Calculated properties

| Crystal | Case | Theory | Remark | Result |
|---|---|---|---|---|
| CH₃NCH₂ on Si-terminated HfSi(210) (b < c < a setting) | - | optB88-vdW//rev-vdW-DF2 | the same calculation in rev-vdW-DF2 missed its lab check | adsorption energy (negative if bound) -1.64 eV; formation energy (against CH4(g), NH3(g) and H2(g)) 1.41 eV |
| 2,2,6,6-tetramethyl-3,5-heptanedione (enol) adsorbed on Ru(0001), with a quarter layer of O in hcp hollows (2×2) | coverage 0.57 per nm², intact | r2SCAN+rVV10 | not checked against measurements | adsorption energy (negative if bound) -1.38 eV |